DFT results

When In2Al2N3As [Cm] is calculated with DFT (PBEsol), the E_form is -0.4 eV atom⁻¹. We ran HSE06 hybrid DFT on TlHBr [Immm] and found that its theoretical Eg is 3.5 eV.